DFT results

crystal	space group	system	method	remark	result
hexagonal Cu2NiCo	No. 187	-	r²SCAN	-	lattice constant a 2.475 Å; lattice constant c 16.70 Å
hexagonal Pb3Zr5As	No. 193	point defect Sb(As), 1 in 4	TM	-	density of states within about 0.4 eV of the Fermi level 0.520 states/eV per atom
triclinic Ga6PAs2Sb3	No. 1	neutral point defect v(Ga) (site 6 of 6), 24-atom cell	vdW-DF3-opt2	-	calculated gap between filled and empty levels 0.000 eV
trigonal VTi2Hf3N6	No. 156	neutral point defect Va(Ti) (site 2 of 2), 48-atom cell	HSE	doubtful: the cells may differ in a second way, such as a distortion that only some of them made, so their differences needn't come from the stated change	density of states within about 0.4 eV of the Fermi level 0.273 states/eV per atom
tetragonal Mo4WSi3	No. 140	(101) surface, 6.6 Å film	GGA-PBEsol	-	density of states within about 0.2 eV of the Fermi level 0.840 states/eV per atom
tetragonal ZrScSe	No. 129	-	WC	doubtful: it includes the strain energy of another functional's geometry	formation energy -1.10 eV per atom
Al2NiSc	-	film with its surfaces parallel to the (001) planes, about 13 Å thick, with Ga for the outermost Al	HSE	-	calculated band gap 0.00 eV
SrPtGa	P-6m2	neutral C interstitial, 24-atom cell	HSE	-	density of states within about 0.4 eV of the Fermi level 0.454 states/eV per atom
monoclinic aluminum orthoniobate (AlNbO4)	No. 13	-	r²SCAN	doubtful	hole mass (harmonic mean over directions) 2.022 m_e
tetragonal Ni3CoCa2P4	No. 115	neutral point defect v(Ca), 40-atom cell	GGA-PBEsol	doubtful	net spin moment of the cell 3.574 μB
Cu2AgZn4	C2/m	-	DFT-LDA	-	calculated band gap 0.00 eV
monoclinic SnTi2Hf2S10	No. 12	nanosheet, 2 layers	SOGGA	-	ionization energy 6.22 eV
monoclinic GaIn3TeS3	No. 6	neutral point defect In(Ga), 32-atom cell	r²SCAN	-	calculated widest gap near the Fermi level 1.448 eV; calculated gap between filled and empty levels 1.448 eV
LaAuGe	-	(11-20) film, about 9 Å thick (on the ordered crystal's own axes), with Cd for the outermost Au	HSE	-	work function 4.08 eV
hexagonal NiTiSi	No. 189	(10-10) surface, 20.9 Å film	BEEF-vdW	-	calculated band gap 0.00 eV
alpha-VSr2O4	No. 139	(100) surface, 7.6 Å film	r²SCAN	-	magnetic moment 0.14 μB per atom